Calculations on N on O's site next to N on O's site in wurtzite ZnO (P63mc) (charge +1, spin 1/2, about C1 symmetry, nucleus: Zn with 3 O at 1.92 to 1.93 Å and 1 N at 2.11 Å, 2.82 Å from the atom with the most spin) with r2SCAN on HSE06 geometries (remark: this charge is never the stable one; the isotropic part lacks core polarization) yield an a_iso(⁶⁷Zn) of 32.7 MHz and a ⁶⁷Zn anisotropic hyperfine constant b (A∥ = a + 2b) of 3.26 MHz.